* Mg2B24C (001) (space group P-4n2), outermost layer a half-occupied layer of B, subsurface Mg, from the bulk band edges: HSE06 E_vac − E_VBM 5.48 eV
* NiSb2O4 (100) (space group P4_2/mbc), outermost layer SbO2 (out of Sb2O2), subsurface Sb (out of Sb2O2) and O, from the bulk band edges: HSE06 E_vac − E_VBM 7.21 eV
* tetragonal Zn2TiO4, O-site N, 8d: 0.02, 0.26, 0.25: HSE06 acceptor level (-/0) above Ev 1.45 eV, acceptor level (-/0) below Ec 2.71 eV
* Cu2HgO4 (001) (space group I4_1/amd), outermost layer a half-occupied layer of Hg, subsurface 2 O, from the bulk band edges: HSE06 E_vac − E_VBM 6.69 eV
* BaZn(CO3)2 (01-12) (space group R-3), outermost layer O, subsurface C, O, O and BaZn: r2SCAN E_surf 0.50 J m-2
* CaF2 (space group Fm-3m), Ca-site Y adjacent to Ca-site Y: HSE06 total magnetisation (charge state +2) 0 μ_B
* stannite Ag2CdSnS4, Cd-site In: HSE06 donor level (0/+) above Ev 1.29 eV, donor level (0/+) below Ec 0.02 eV
* Na2NiCrF7 (space group Imma), (110) surface, ending in half a plane of F over F and 2 F, from the bulk band edges: r²SCAN+U electron affinity (EA) 3.40 eV
* K7O2I3 (space group Cmmm): r²SCAN+rVV10 cell volume per atom 31.0 Å³/atom
* CsSbF6 (space group R-3), interstitial H atom, at the allowed chemical potentials that minimize its formation energy: r²SCAN with HSE06 band edges (remark: further charges may be stable) E_f(q = +1, EF = E_VBM) -3.56 eV, E_f(q = 0, EF = E_VBM) 2.01 eV, E_f(q = -1, EF = E_VBM) 7.89 eV
* VNiSi (100) (space group Pnma), outermost layer V, subsurface Ni: r2SCAN outward relaxation of surface V atoms relative to the slab center -0.17 Å
* wolframite-type ScTaO4 (space group P2/c), Mg on Sc's site: r²SCAN with HSE06 band edges (remark: further charges may be stable) unpaired electron number in the q = +3 state 0.00, unpaired electron number in the q = 0 state 1, unpaired electron number in the q = -1 state 0.00
* BeB12C2 (10-14) (space group R-3m), outermost layer a half-occupied layer of Be, subsurface 3 B: r2SCAN isotropic surface stress f (tensile positive) -0.5 N/m
* NbCoP (210) (space group Pnma), outermost layer P, subsurface Nb: r2SCAN isotropic surface stress f (tensile positive) 3.2 N/m
* Si2N2O (space group Cmc2_1), Si-site B adjacent to O-site F: r2SCAN (remark: B_Si–F_O(-2) is lower with its parts further apart; the host may rearrange around B_Si–F_O(-2)) transition level (2-/0) above Ev 5.36 eV
* ordered In0.5Ga0.5Bi (space group C2/m): r²SCAN+rVV10 interlayer distance in the bulk crystal 11.93 Å, closest atomic contact between neighboring layers 3.50 Å